Computed values

Compound, Space group, Case, Method, Remark, Result
O interstitial at the asymmetric Σ75 (3 -4 0)/(2 -11 10) grain boundary in fcc Ir (misorientation 52.2°), -, "ML-potential energy ranking 3 of 132 (1 = lowest energy), solute loading 0.9 atoms per nm²", RPBE, not checked against measurements, "segregation energy E_seg, referenced to the lowest-energy site in bulk Ir (negative means segregation is favorable) -1.53 eV"
beta-Si3N4, "P63/m, hexagonal", Ir_Si, hybrid DFT (HSE06), -, zero-phonon energy for electron capture at a centre of charge 0 3.02 eV; relaxation energy for electron capture in charge state 0 0.73 eV; mean phonon energy Eph for capture of an electron by the 0 charge state 106 meV; lower bound on the HR factor for electron capture at charge 0 6.8; configuration-coordinate crossing-point barrier for electron capture by the 0 charge state 1.80 eV; PL band maximum ħω_max for radiative capture of a CBM electron in charge state 0 2.29 eV
4H-SiC, P63mc, "As on Si's site next to O on C's site, 4H polytype, charge +2, spin 1/2, on the hexagonal site of C and the quasi-cubic site of Si, about Cs symmetry, nucleus: C with 3 Si at 1.89 to 1.90 Å and 1 As at 1.90 Å, 1.9 Å from the atom with the most spin", hybrid DFT (HSE06), -, "isotropic ¹³C hyperfine coupling constant 9.47 MHz; dipolar part of the ¹³C hyperfine interaction, (A∥ − A_iso)/2 8.67 MHz; atomic spin population (Voronoi partitioning) 0.077 electrons; spin-up minus spin-down s occupation in the atom's PAW sphere 0.003 electrons; p contribution to the site's PAW-sphere spin magnetisation 0.039 electrons"
layer of O adatoms on the (0001) surface of Ru, -, lateral cell area: 1.02 nm², RPBE//rev-vdW-DF2, -, "average formation energy per adsorbate at a coverage of 1.0 nm⁻², relative to gas-phase O2 -2.54 eV; average formation energy per adsorbate at a coverage of 3.9 nm⁻², relative to gas-phase O2 -2.52 eV; average formation energy per adsorbate at a coverage of 5.9 nm⁻², relative to gas-phase O2 -2.35 eV; average formation energy per adsorbate at a coverage of 7.9 nm⁻², relative to gas-phase O2 -2.23 eV; average formation energy per adsorbate at a coverage of 9.8 nm⁻², relative to gas-phase O2 -2.11 eV; average formation energy per adsorbate at a coverage of 11.8 nm⁻², relative to gas-phase O2 -1.99 eV"